S_Si at the (101) twin boundary in C54 TiSi2, one solute atom per 0.80 nm², with a the shortest axis and c the longest by r2SCAN (remark: not checked against measurements) -> E_seg,min (from a substitutional site in bulk TiSi2, negative if bound) 0.17 eV
interstitial H in amorphous In-Ga-Zn oxide (In:Ga:Zn = 4:2:3), mean over 4 sites with 3 In around the hydroxyl's O, Fermi level at the conduction band minimum, against ½H2 by HSE06 (remark: a learned potential made the glass; not checked against measurements) -> formation energy at charge +1 -0.78 eV
H-passivated Si(100)-2×1 with each dimer atom bonded to one H, reaction Si-H* + Ru(tmm)(CO)3 → Si-Ru(CO)3(tmm·H)* (Ru(tmm)(CO)3 = tricarbonyl(trimethylenemethane)ruthenium), 1.18 nm² cell by optB88-vdW//r²SCAN+rVV10 (remark: r2SCAN+rVV10 missed its lab check on barriers; from a constrained structure, not a true saddle) -> activation energy from the adsorbed state 1.59 eV, transition-state energy relative to the separated reactants 1.08 eV
clean Rh(111) surface, surface Rh atom (bonded to 9 Rh, and to C and Si of the adsorbate; 0.2 Å above the adsorbate-free surface's top heavy atom; one of 2 alike) beside reacted SiMe3(NHSiMe3) (split into C4H13NSi2 (on Rh) and 2 × CH3 (on Rh)), coverage 1.01 per nm² by RPBE ΔSCF on r²SCAN+rVV10 geometries (remark: its lab check passed, but had no case like this; other products may be lower) -> Rh 3d5/2 core-electron binding energy (CEBE) from EF on a scale anchored to one measured line 307.30 eV, Rh 3d5/2 binding energy shift relative to the substrate peak 0.08 eV
complexation equilibrium [TaO(OH)3(H2O)2] + H⁺ + Cl⁻ ⇌ [TaCl(OH)4(H2O)] + H2O in aqueous medium by r²SCAN-D4/SMD//B3LYP-D4 with 12 explicit outer waters (remark: not checked against measurements, and ωB97M-V/SMD's mean absolute error on binding constants is 1.8 log units) -> log K at 25 °C -0.6
rhombohedral ZnInGaO4 (R3m), Ca_Ga, with the pure elements as reservoirs by rev-vdW-DF2 with HSE06 band edges (remark: not checked against measurements) -> formation energy ΔEf with the Fermi level at the center of the bandgap -0.13 eV, most stable charge state with the Fermi level at midgap -1 e
CH3CH(CH3)NCCH2(ads) on NiAl(110) with Al/Ni termination by rev-vdW-DF2 -> shortest interfacial C–Al bond, adsorbate C to surface Al 2.20 Å, shortest interfacial C–Ni bond, adsorbate C to surface Ni 1.94 Å, shortest interfacial N–Al bond, adsorbate N to surface Al 1.95 Å, shortest interfacial N–Ni bond, adsorbate N to surface Ni 2.10 Å, max. C-C bond length (adsorbate) 1.53 Å, longest C-N bond length in the adsorbate 1.50 Å
an adlayer of atomic B on Co(0001), 0.85 nm² cell by rev-vdW-DF2 (remark: not checked against measurements; lies above a mixture of thinner and denser layers in rev-vdW-DF2) -> E_f per adsorbate at 4.7 nm⁻² (average, referenced to BH3(g) and H2(g)) -0.91 eV, E_f per adsorbate at 7.1 nm⁻² (average, referenced to BH3(g) and H2(g)) -1.06 eV
amorphous In-Ga-Zn oxide (In:Ga:Zn = 1:3:6), O atom (of a hydroxyl; neighbours Zn at 1.96 Å (which has 4 O), Zn at 1.96 Å (5 O); H at 0.974 Å; 0.97 Å from the defect) at interstitial H (charge -1; as a hydroxyl; nearest metals Zn at 2.4 Å, Zn at 2.4 Å, Zn at 2.6 Å, Zn at 2.7 Å and In at 2.7 Å) by HSE06 on r²SCAN geometries (remark: such values missed their lab check; a learned potential made the glass; it may ionize in a larger cell; metals trap two of the electrons, and in HSE06 such forms are almost never as stable as charge +1) -> ¹⁷O NMR quadrupolar coupling parameter C_Q -5.67 MHz, asymmetry parameter of the nuclear quadrupole interaction 0.76
reaction SiFI(a) → SiF(a) + I(a) on RhSi(011) in the MnP structure with Si termination (axes b < a < c) by r²SCAN+rVV10//rev-vdW-DF2 (remark: not checked against measurements) -> ΔEr (each adsorbed species calculated separately) 0.13 eV
rutile TiO2 supercell (8 formula units) with 1 Al substituting for Ti and 1 F for O, lowest arrangement found, (110) film at +2% biaxial strain, space group P1, the ideal rutile cell's axes a ≤ b by LDA (remark: not checked against measurements; the cell is polar, so this may be a frozen ferroelectric's response; undoped rutile TiO2 comes out much too soft; includes local shifts around the defects) -> ionic polarisation using formal charges 1.6 μC cm⁻²
β-ZrF4(-111), reaction Zr* + 4 F* + 3 Hacac(g) → Zr vacancy + ZrF(acac)3(g) + 3 HF(g) at a top Zr atom (originally bonded to 6 F), 1.80 nm² cell by RPBE//r²SCAN+rVV10 (remark: r2SCAN+rVV10 missed its lab check on which materials etch) -> ΔE_rxn per atom removed (overall reaction) 1.59 eV
gas-phase dissociative electron attachment e⁻ + AsH2Me → AsH2⁻ + CH3 by r²SCAN-D4//ωB97X-D3(BJ) (remark: not checked against measurements) -> thermochemical onset at 0 K 1.28 eV
one additional F atom incorporated in an amorphous TaN matrix, in one cell, at the most stable site, with nearby atoms Ta 2.16, Ta 2.25, Ta 2.39, N 2.44, N 2.47 Å away by r2SCAN (remark: a learned potential made the glass) -> Bader charge on F -0.78 e, approximate volume change per added F atom -1.0 Å³, maximum host-atom displacement (N atom) 0.33 Å
gaseous (3-aminopropyl)triethoxysilane (APTES), C atom (bonded to 2 H and 2 C), isolated molecule by HSE06 ΔSCF on r²SCAN+rVV10 geometries -> C 1s photoelectron peak position on a vacuum-referenced binding-energy scale calibrated with one experimental line 290.22 eV, C 1s BE shift from C with 4 bonded H neighbors in CH4 vapor -0.62 eV
dissociation of adsorbed BH2 into adsorbed BH and H on Ru(10-11) by RPBE//rev-vdW-DF2 -> ETS − EIS, with the adsorbed reactant as initial state 0.04 eV
organosilicate glass (SiCOH) with 25% of the bridging O atoms replaced by CH2 (Si32C16O48H32 supercell), reaction Si-O + H2O → Si-OH + H-O of one molecule with one Si-O bond, at one 1.63 Å bond picked as typical, with the attacked Si bonded to 2 O and 2 C, and the leaving O to 2 Si at an angle of 145° to the bond by r²SCAN+rVV10 (remark: this method missed its lab check on reaction energies; the glass is a bond-switching model) -> ΔGr (T = 25 °C, pi = 1 bar for every gas) 1.37 eV, ΔGr (T = 400 °C, pi = 1 bar for every gas) 1.97 eV, ΔGr (T = 900 °C, pi = 1 bar for every gas) 2.74 eV
amorphous SiO2 with 4.1 OH per nm², reaction [C2H3O2]* + MoO2Br2 → Br* + [C2H3O2]MoO2Br at a full inhibitor layer of acetic acid (bound by AcOH + OH* → C2H3O2* + H2O; 3.4 per nm²), less one molecule per cell,, 1.45 nm² cell, gas at 10 Pa by transition-state theory on rev-vdW-DF2//r²SCAN+rVV10 (remark: not checked against measurements; one patch of a glass that a learned potential made; the slab has a lower form; with estimated vibrations) -> log k (base 10, k in s⁻¹) for the surface reaction from the adsorbed state at 400 °C 0.2
ionizing electron–W(CO)(NH3) collision producing W(CO) + NH3⁺ + 2e in the gas phase by B2GP-PLYP-D3(BJ)//ωB97X-D3(BJ) (remark: not checked against measurements; a ground state's spin is unsure) -> thermochemical onset at 0 K 11.62 eV
monoclinic HfO2, In_Hf–N_O pair, charge +4, at a 3-fold site of O, C1 symmetry by PBEsol at r²SCAN's lattice (remark: the structure may be metastable in r2SCAN) -> ⟨d(N–O)⟩ over 2 O neighbors of the defect N 1.275 Å
gaseous Ga(NH2), name: amidogallium by CCSD(T)//ωB97X-D3(BJ) -> vertical ionisation energy (VIE) 9.18 eV
monoclinic (P21/c) Hf0.5Zr0.5O2 with La on 12.5% of the cation sites, Si on 6.25% of the cation sites and compensating vacancies on 3.12% of the O sites, stress-free, one quasi-random Hf13Zr13La4Si2O62 cell by r²SCAN+rVV10 -> effective coordination number (ECN) of La 6.5, d_mean(La), bond length 2.390 Å, effective coordination number (ECN) of Hf 6.4, d_mean(Hf), bond length 2.114 Å, effective coordination number (ECN) of Zr 6.3, d_mean(Zr), bond length 2.139 Å
amorphous In-Ga oxide (In:Ga = 2:1), O atom (neighbours Ga at 1.95 Å (which has 5 O), Ga at 2.11 Å (4 O), In at 2.15 Å (5 O), In at 2.22 Å (5 O); 2.49 Å from the defect) at an O vacancy holding two H (charge 0; as two H on metals; the missing O was bonded to 3 In and 1 Ga; nearest metals Ga at 1.9 Å, In at 2.2 Å, In at 2.3 Å, In at 2.5 Å and In at 3.4 Å) by r2SCAN (remark: such values missed their lab check; a learned potential made the glass; the sign means little, as η is near 1) -> ¹⁷O NMR quadrupolar coupling parameter C_Q -1.59 MHz, asymmetry parameter of the nuclear quadrupole interaction 0.97
gas-phase dissociative electron attachment e⁻ + Ir(OMe)2 → Ir(OMe)⁻ + OCH3 by r²SCAN-D4//ωB97X-D3(BJ) (remark: not checked against measurements; a ground state's spin is unsure) -> thermochemical onset at 0 K 2.33 eV
beta-Si3N4, O_N–O_N pair, charge 0, C1 symmetry by r2SCAN (remark: the structure may be metastable in r2SCAN) -> mean bond length d_O–Si over 2 bonds of the defect O that forms the shortest single O–Si contact 1.618 Å, average O–Si bond length (2 bonds) for the defect O atom farther from its nearest Si 1.642 Å, total spin moment m_spin 0 Bohr magnetons
CH on the Ni/Si-terminated NiSi(010) surface (b < a < c setting) by rev-vdW-DF2 -> Bader charge on the adsorbate (net) -1.55 e, Δφ on adsorption at 1.16 nm² per adsorbate -0.12 eV, highest unscaled harmonic adsorbate frequency ω_max 2988 cm^-1
gas-phase ion-pair formation e⁻ + IrCp(CO)(PH3) → IrCp(PH3)⁻ + CO⁺ + e⁻ by PBE0-D3(BJ)//ωB97X-D3(BJ) (remark: not checked against measurements) -> thermochemical onset at 0 K 16.32 eV
F-substituted β-Ga2O3(010) (rearranged, initially clean, 2.9 O replaced per nm², 2 F per replaced O), reaction O(surface) + F2(g) → 2 F(surface) + 1/2 O2(g), 1.37 nm² cell by r²SCAN+rVV10 (remark: not checked against measurements; a rebuilt layer, which a real surface needn't reach) -> average reaction energy from zero to this coverage -5.65 eV
SiH2OC(CH3)(CHC(CH3)(O)) adsorbed on Pt(111) by rev-vdW-DF2 (remark: some starts fell apart, so it may be short-lived) -> longest Si-H bond length in the adsorbate 1.50 Å
hydroxylated α-Al2O3 (0001) facet with bridge-bonded OH at a surface concentration of 15.3/nm², C atom (in C13H17HfO; bonded to 3 C) of the adsorbed product of the step O-H* + Hf(MeCp)2Me(OMe) → O-Hf(MeCp)2(OMe)* + CH4, coverage 0.73 per nm² by r²SCAN+rVV10 (remark: the product may have lower forms) -> minimum C–C bond length 1.38 Å, longest C-C bond distance 1.49 Å, height along the surface normal, measured from the adsorbate-free slab's topmost heavy atom 4.0 Å
gaseous CF3COMe, name: 1,1,1-trifluoroacetone by CCSD(T)//ωB97X-D3(BJ) (remark: not checked against measurements) -> vertical detachment energy of the anion 0.80 eV
Ir(CO)2⁻ formation by electron attachment to gas-phase IrI(CO)2 with loss of a neutral iodine atom by CCSD(T)//ωB97X-D3(BJ) (remark: not checked against measurements) -> thermochemical onset at 0 K 0.67 eV